We ran r2SCAN+rVV10 on BaAu2SnSe4 [No. 23] and found that its heat of formation is -0.81 eV atom⁻¹.

We ran r2SCAN on SrCaCuO3 [C2/m] and found that its heat of formation is -2.36 eV atom⁻¹.

When N2S3O5 [No. 14] is calculated with r2SCAN+rVV10, the heat of formation is -0.60 eV atom⁻¹.

We ran r2SCAN on Fe3Co [P4/nmm] and found that its heat of formation is -0.08 eV atom⁻¹.

We ran r2SCAN+rVV10 on RbBaMnS4 [No. 11] and found that its heat of formation is -1.35 eV atom⁻¹.

We ran r2SCAN+U+rVV10 on NiPuBr6 [No. 12] and found that its heat of formation is -1.18 eV atom⁻¹.

When V3O6(AsO4) [P-4m2] is calculated with r2SCAN+rVV10, the heat of formation is -2.18 eV atom⁻¹.

When Li2PbOsCl8 [No. 2] is calculated with r2SCAN+rVV10, the heat of formation is -1.30 eV atom⁻¹.